Calculations on trigonal In₆AsSb₅ (space group #156) with SevenNet-0 (machine-learned potential) yield a ΔHf of -0.13 eV/atom.

With DFT (PBE), we obtain for trigonal GaAlAsSb (space group #156) a ΔHf of -0.26 eV/atom.

Calculations on monoclinic CuZnO₂ (space group #8) with DFT (PBE) yield a ΔHf of -0.89 eV/atom.

Calculations on monoclinic ordered GaAs₀.₆₂₅Sb₀.₃₇₅ (space group #8) with vdW-DF-cx yield a ΔHf of -0.22 eV/atom.